{"formula": "Au substituting for Si at the Σ19 (331)[1-10] symmetric tilt grain boundary in diamond-cubic Si", "case": "substituting for Si 3.9 Å from the boundary plane, charge 0, one solute atom per 0.97 nm²", "xc": "r2SCAN", "remark": "not checked against measurements", "E_seg relative to a substitutional site in bulk Si (negative if bound) [eV]": -0.38}